DFT results

crystal	space group	theory	SnSi5C6–SnGe5C6 mixing energy (Cm endmembers as reference) [meV/atom]
SnSiGe4C6	Cm	DFT (PBEsol)	10.90